{"compound": "surface-bound Al(CH3)Cl2 on aluminum-terminated RuAl(100)", "method": "r2SCAN+rVV10//rev-vdW-DF2", "remark": "the same calculation in rev-vdW-DF2 missed its lab check", "Ead (negative = bound) [eV]": -2.31, "formation energy referenced to solid Al and gas-phase CH4, HCl and H2 [eV]": -3.86}
{"compound": "hexafluorobutadiene adsorbed on bare Cu(111)", "system": "coverage 1.14 per nm², intact", "method": "rev-vdW-DF2", "remark": "the same calculation in r2SCAN+rVV10 missed its lab check", "energy of adsorption, negative when adsorption is favorable [eV]": -0.22}
{"compound": "(3-aminopropyl)triethoxysilane adsorbed on β-Si3N4(0001) with 6.0 NH2 and 6.0 NH per nm²", "system": "undissociated, 0.67 molecules/nm²", "method": "ωB97M-V//r2SCAN+rVV10", "remark": "not checked against measurements", "energy of adsorption, negative when adsorption is favorable [eV]": -1.03}
{"compound": "CH3C(CH2)OH adsorption on Si-terminated MnP-type RhSi(011), axes ordered b < a < c", "method": "r2SCAN+rVV10//rev-vdW-DF2", "remark": "the same calculation in rev-vdW-DF2 missed its lab check", "Ead (negative = bound) [eV]": -1.28, "formation energy relative to CH4(g), H2O(g) and H2(g) [eV]": 2.45}
{"compound": "AlMe2Cl adsorbed on hydroxylated bixbyite In2O3(111), with 3.4 bridging OH per nm²", "system": "coverage 0.56 per nm², intact", "method": "RPBE-D3//r2SCAN+rVV10", "remark": "not checked against measurements; counts from the monomer, though the vapour can be largely dimers; at best metastable, as a reacted form is lower in r2SCAN+rVV10", "energy of adsorption, negative when adsorption is favorable [eV]": -2.12}
{"compound": "Al(N(CH3)2)Cl2 on the Al/Ir-terminated IrAl(110) surface", "method": "r2SCAN+rVV10//rev-vdW-DF2", "remark": "the same calculation in rev-vdW-DF2 missed its lab check", "Ead (negative = bound) [eV]": -2.82, "ΔE_form, energy zero set by solid Al and CH4, NH3, HCl and H2 gases [eV]": -3.20}
{"compound": "SiH2Cl2 surface species on C54-TiSi2(131) with Si and Ti in the outermost layer (axis lengths a < b < c)", "method": "rev-vdW-DF2", "remark": "this method missed its lab check; some starts fell apart, so it may be short-lived", "Ead (negative = bound) [eV]": -1.65, "formation energy relative to HCl(g), SiH4(g) and H2(g) [eV]": -3.24}
{"compound": "BI3 adsorbed on the hydroxylated α-Al2O3 (0001) surface (15.3 bridging OH nm⁻²)", "system": "undissociated, 0.73 molecules/nm²", "method": "HSE06-D3//r2SCAN+rVV10", "remark": "not checked against measurements; a bond of the surface opens", "energy of adsorption, negative when adsorption is favorable [eV]": -2.05}